DFT results

chlorinated rutile TiO2(110), with 2.6 terminal Cl and 2.6 bridging Cl per nm², Ru atom (bonded to 4 O) of intact adsorbed RuO4, at a coverage of 0.87/nm² / r2SCAN ΔSCF on r2SCAN+rVV10 geometries (remark: not checked against measurements; less sure for a transition metal in a compound) / initial-state part of the Ru 3d5/2 shift (relative to Ru bonded to 4 O in gaseous RuO4) 1.12 eV